Computed values

Mg3BN3 (P4/mmm), Cd substituting for B, 1 in 4 / TASK / net spin moment of the cell: 1 μB / largest spin moment on one atom: 0.215 μB
tetragonal Ni4S (P-421c), (001) slab, thickness t = 10.0 Å / MS1 / density of states within about 0.2 eV of the Fermi level: 1.095 states/eV per atom
Ni2As (Fm-3m) / WC / density of states within about 0.4 eV of the Fermi level: 0.816 states/eV per atom
tetragonal Pd2MnTe4 (I41/amd), As_Te defect, 1 in every 16 substituted / HSE / density of states within about 0.4 eV of the Fermi level: 0.457 states/eV per atom / spin polarisation near the Fermi level: -13.58 % / net spin moment of the cell: 15.63 μB / largest spin moment on one atom: 4.494 μB
monoclinic BaPt2GeBi (P21/m), (100) slab, thickness t = 9.5 Å / r²SCAN / surface energy: 0.61 J/m2
La3Sb2S (P-3m1), (10-10) surface, 3.8 Å film / GGA-PBEsol / surface energy: 1.26 J/m2
monoclinic InAl3P3As (Cm), neutral P_Al defect (site 3 of 3), 48-atom supercell / DD-r²SCANH / calculated widest gap near the Fermi level: 1.130 eV / calculated gap between filled and empty levels: 0.874 eV
tetragonal Ba2SrMg (P4mm), neutral V_Ba defect (12-fold site), 32-atom supercell / mBEEF / density of states within about 0.4 eV of the Fermi level: 1.277 states/eV per atom
Nb5CrMn4 (P4/mmm), (110) surface, 8.6 Å film / r²SCAN / mean distance to the nearest neighbour: 2.645 Å / distance between the film's outermost nuclei: 6.726 Å / shortest distance between two atoms: 2.639 Å
NbW4Si10 (I4/mmm) / BEEF-vdW / energy of formation: -0.34 eV/atom
wurtzite magnesium telluride, Sr_Mg defect, 1 in every 24 substituted / DD-r²SCANH / calculated widest gap near the Fermi level: 4.080 eV / calculated gap between filled and empty levels: 4.080 eV; vs experimental value: undoped MgTe (β, wurtzite, P63mc): band gap 3.49 eV (direct)
monoclinic ZrSn3S4Se4 (C2/m) / r²SCAN / lattice constant a: 13.08 Å / lattice constant b: 7.506 Å / lattice constant c: 7.694 Å / β of the conventional cell: 125.9 °